Calculated properties

Within rev-vdW-DF2, SiH$_3$SiH$_2$SiH$_2$ adsorbed on Ni-terminated δ-Ni$_2$Si(100) (axes b < a < c) precovered with 5.7 Cl per nm² (1.05 nm² cell) (remark: an adsorbate has partly split) is found to have a shortest bond from adsorbate Si to surface Ni of 2.20 Å, a shortest bond from adsorbate Si to surface Si of 2.49 Å, a shortest bond from adsorbate H to surface Ni of 1.61 Å, a longest Si-H bond length within the adsorbate of 1.65 Å and a longest Si-Si bond length within the adsorbate of 2.67 Å.